hybrid DFT (HSE06) gives Ni2SeO (Fmmm) (remark: doubtful: the cell and its end members may not have kept one structure) an E_mix (ref. NiO and NiSe, both P42/mmc) of 343.6 meV/atom.